transition-state theory on r2SCAN+rVV10 gives trimethylindium adsorbed on OH-terminated amorphous HfO$_{2}$ (6.7 OH nm⁻²) (1.19 nm² cell) (remark: not checked against measurements; one patch of a glass that a learned potential made) an Arrhenius activation energy for molecular desorption (250 °C) of 1.16 eV, a lg(A/s⁻¹) for desorption of the undissociated molecule, T = 250 °C of 18.3, a log10[k$_{des}$,mol (s⁻¹)] at 150 °C of 4.5, a log10[k$_{des}$,mol (s⁻¹)] at 250 °C of 7.1, a log10[k$_{des}$,mol (s⁻¹)] at 350 °C of 8.9 and a log10[k$_{des}$,mol (s⁻¹)] at 450 °C of 10.2.
ωB97M-V//ωB97X-D3(BJ) gives gaseous RhI4⁺ (triplet, rearranged, cation of: rhodium tetraiodide) (remark: the singlet is spin-contaminated, so the true gap is probably about twice this; a ground state's spin is unsure) an E$_{el}$(S = 0) − E$_{el}$(S = 1) of 0.04 eV.
r2SCAN ΔSCF on r2SCAN+rVV10 geometries predicts that a surface Ga atom (bonded to 3 As; 0.7 Å below the surface's top heavy atom; one of 6 alike) of bare, unpassivated (110) GaAs (remark: its calibration, in a metal, may not carry over) has a Ga 2p3/2 binding energy (referenced to the vacuum level, calibrated to one measured line) of 1122.11 eV.
r2SCAN+rVV10 on rescaled r2SCAN geometries predicts that H trapped at a vacancy in Al (Fm-3m) (remark: not checked against measurements) has a base-10 logarithm of the number of vacancies per host atom needed to bind half of the hydrogen atoms at 100 °C of -6.8, a base-10 logarithm of the number of vacancies per host atom needed to bind half of the hydrogen atoms at 400 °C of -3.9 and a base-10 logarithm of the number of vacancies per host atom needed to bind half of the hydrogen atoms at 800 °C of -2.6.
LAK on r2SCAN geometries gives an In atom (neighbours O at 2.04, 2.06, 2.14, 2.15 and 2.41 Å; nearest metal In at 3.07 Å; 5.38 Å from the defect) at an O vacancy (charge +1; the missing O was bonded to 4 In; nearest metals In at 2.0 Å, In at 2.3 Å, In at 2.4 Å, In at 2.8 Å and Zn at 3.7 Å) in amorphous indium-zinc oxide (2:1 In:Zn) (remark: a learned potential made the glass; the structure isn't a minimum in HSE06; it may ionize in a larger cell; this form is never the stable one in HSE06) a s-orbital spin population in the atom's PAW sphere of 0.002 electrons, an α minus β p-electron population in the atom's PAW sphere of 0.001 electrons and a l = 2 spin population in the atom's PAW augmentation sphere of 0.000 electrons.
r2SCAN+rVV10 predicts that the etch step (*O)SnF3 + HF(g) + H2O(g) → *OH + H2O(g) + SnF4(g) (HF breaking the last Sn-O back bond, with H2O as the proton's relay; once the site has reacted with 2 HF; Sn in place of the reacting Si atom; the site also has a dative bond to *OH) on α-cristobalite SiO$_{2}$(101) at a single-silanol coverage of 4.9 groups/nm² (1.63 nm² cell) (remark: this method missed its lab check on barriers; a barrierless path may exist; a higher saddle may lie on the way; the saddle covers only a later part of the step) has a transition-state energy relative to the separated reactants of -0.72 eV.
PBEsol gives the band of the wag of BH2 bonded to Si (one mode per cell) at the reacting site after the step BH3(g) → BH2* + H* (at an adatom and the nearest rest atom (bare Si and bare Si)) on clean Si(111)-2×2 with adatoms (1.5 nm² cell) (remark: not checked against measurements; the product may have lower forms; rough, from few k-points) an I$_{IR}$ per cell (in-plane, x + y) of 11 km/mol.
a collision-limit estimate on CCSD(T)//PBE0-D3(BJ) gives the gas-phase reaction Sb(OEt)3 → Sb(OEt)2 + OEt (remark: not checked against measurements) a log10 of an upper bound on the high-pressure rate constant in s⁻¹ at 200 °C of -16.3, a log10 of an upper bound on the high-pressure rate constant in s⁻¹ at 300 °C of -10.0 and a log10 of an upper bound on the high-pressure rate constant in s⁻¹ at 400 °C of -5.6.